DFT results

Compound & Symmetry & Theory & Remark & Result \\
\hline
K$_{3}$BrCl$_{2}$F$_{6}$ & C2/m, no. 12 & PBEsol & - & average high-frequency dielectric constant 2.126; direction-averaged n(0) 1.458 \\
Cs$_{4}$SSe & R$\bar{3}$m, no. 166 & PBEsol & - & average high-frequency dielectric constant 3.670; direction-averaged n(0) 1.916; refractive index difference n$_{e}$ − n$_{o}$ 0.001 \\
CaSr$_{3}$K$_{2}$Rb$_{2}$P$_{4}$ & Fmm2, no. 42 & PBEsol & doubtful & average high-frequency dielectric constant 5.778; direction-averaged n(0) 2.404 \\
MgSrBaP$_{2}$ & Cmc2$_{1}$, no. 36 & PBEsol & doubtful & average high-frequency dielectric constant 8.520; direction-averaged n(0) 2.919 \\